Calculated properties

HfZrSn2S8 (P3m1) (+0.8% biaxial strain in the (0001) plane) was studied in LDA, where its CBM effective mass equals 0.57 m_e.

monoclinic BiSbSe3 (C2) was studied in PBEsol, where its CBM effective mass equals 0.17 m_e.

Within SCAN, trigonal In5BN6 (P31m) is found to have a CBM effective mass of 0.06 m_e.

cubic KRbInLiCl6 (F-43m) was studied in PBEsol, where its CBM effective mass equals 0.49 m_e.